[RPBE ΔSCF on r2SCAN+rVV10 geometries] TiN(100) (clean surface), surface N atom (bonded to 5 Ti, and to Si of the adsorbate; 0.1 Å above the adsorbate-free surface's top heavy atom) beside intact adsorbed SiH2Cl2, θ = 0.86 nm⁻² (remark: its lab check passed, but had no case like this; at best metastable, as a reacted form is lower): N 1s XPS peak position on a Fermi-referenced binding-energy scale calibrated with one measured line = 397.54 eV, N 1s binding energy shift relative to the substrate peak = 0.32 eV